formula	space group	case	method	remark	result
NH2CH2CH2NH* on Al/Ni-terminated NiAl(110)	-	-	rev-vdW-DF2	-	shortest bond from adsorbate N to surface Al 1.94 Å; shortest bond from adsorbate N to surface Ni 2.08 Å; longest N-C bond length within the adsorbate 1.49 Å; C-C bond length within the adsorbate 1.53 Å
a Si dangling bond (backed by two Si and one O) near the interface of Al-doped HfO2/SiO2 on Si(001)	-	0.5 Å into the Si from interface 4, the lower (001) face of Si against SiO2	TASK	one site in one model; the same calculation in HSE06 failed its lab check	transition level above valence band of Si (0/-1) 0.88 eV
amorphous In-Zn oxide (In:Zn = 1:3)	-	Zn atom (bonded to 4 O; 3.25 Å from the defect) at an O vacancy holding two H (charge 0; as two H on metals; the missing O was bonded to 2 In and 2 Zn; nearest metals Zn at 1.9 Å, Zn at 2.3 Å, In at 2.4 Å, In at 2.6 Å and Zn at 2.7 Å)	LAK on r2SCAN geometries	such values missed their lab check; a learned potential made the glass; includes a lasting rearrangement of the glass	quadrupole coupling C_Q of ⁶⁷Zn -15.9 MHz
amorphous In-Ga mixed oxide with a molar In-to-Ga ratio of 3:1	-	H atom (neighbours Ga at 1.59 Å (which has 3 O); nearest O at 2.67 and 2.70 Å) at an O vacancy holding one H (charge +1; as H on metal; the missing O was bonded to 3 In and 1 Ga; nearest metals Ga at 1.8 Å, In at 2.3 Å, In at 2.4 Å, In at 2.8 Å and In at 3.7 Å)	DFT-r2SCAN	such values missed their lab check, which had only other elements; a learned potential made the glass	quadrupole coupling C_Q of ²H 0.073 MHz; field-gradient asymmetry η 0.04
MoOCl4 + AlH(CH3)2 → MoH(O)Cl3 + Al(CH3)2Cl (gas-phase ligand exchange)	-	-	transition-state theory with Eckart tunneling on ωB97M-V//ωB97X-D3(BJ)	not checked against measurements; in ωB97M-V at 300 °C it's limited by collisions, so only an upper bound; a lower saddle may exist; overstated, as the saddle lies below the reactants	log10 of the rate constant in cm³ molecule⁻¹ s⁻¹ (100 °C, high-pressure limit) -9.5; log10 of the rate constant in cm³ molecule⁻¹ s⁻¹ (200 °C, high-pressure limit) -9.4; log10 of the rate constant in cm³ molecule⁻¹ s⁻¹ (300 °C, high-pressure limit) -9.4; log10 of the rate constant in cm³ molecule⁻¹ s⁻¹ (400 °C, high-pressure limit) -9.4
the reaction CN* → C* + N* on Si-terminated CoSi2(111) precovered with 16.1 Si per nm²	-	1.12 nm² cell	optB88-vdW//rev-vdW-DF2	not checked against measurements; the surface itself rearranges; the products may have a lower form, or attract	reaction energy (each species adsorbed separately) 1.20 eV
Mg2Sr Laves phase	-	r²SCAN geometry	DFT-r2SCAN	-	mean Fermi velocity 5.34 ×10⁵ m/s
HfZrO4	Pc	vacancy of Hf, polar orthorhombic phase, Hf and Zr in alternate (001) planes, charge -3, spin 1/2, about C1 symmetry, nucleus: Hf with 7 O at 2.02 to 2.24 Å, 2.11 Å from the atom with the most spin	PBEsol on HSE06 geometries	this charge is never the stable one; the isotropic part lacks core polarization	isotropic ¹⁷⁷Hf hyperfine coupling a -17.2 MHz; axial ¹⁷⁷Hf hyperfine coupling b (A∥ = a + 2b) 1.51 MHz
isolated In⁰–Ir⁰ atom pair	-	lowest electronic state found, classical scattering, repulsive part of the potential, In projectile on a stationary Ir target, lab-frame energy	scalar-relativistic r2SCAN	not checked against measurements	nuclear stopping cross section (at 160 eV) 413 eV Å²; nuclear stopping cross section (at 479 eV) 816 eV Å²; nuclear stopping cross section (at 1597 eV) 1570 eV Å²; nuclear stopping cross section (at 4792 eV) 2670 eV Å²
the reaction Ir(acac)3* → Ir(CH3C(O)CC(CH3)O)(acac)2* + H* on Ir(111) precovered with 5.0 O per nm²	-	1.61 nm² cell, acac: acetylacetonate	harmonic transition-state theory on r2SCAN+rVV10//rev-vdW-DF2	the same calculation in rev-vdW-DF2 missed its lab check on clean surfaces' barriers; any barrier to entering the layer is left out; may be too fast, as any rise to the separated fragments isn't counted	log10 of the reaction probability per collision from the gas (300 °C, if the layer doesn't block it) 0.0
HfCl4 adsorbed on bare GaAs(110)	-	coverage 0.74 per nm², intact	r2SCAN+rVV10	this method missed its lab check	adsorption energy (negative if bound) -1.18 eV
the aqueous cleavage of the Si-Si bond of SiH2(OH)-SiF3 (a cluster model of silicon) by HF2⁻	-	3 further explicit waters, etchant at 1 mol/L, associative path	r2SCAN-D4/SMD//B3LYP-D4	this method missed its lab check; the change with temperature is unreliable	log10 of the Eyring rate per bond in s⁻¹ (80 °C, 1 mol/L of etchant) 7.4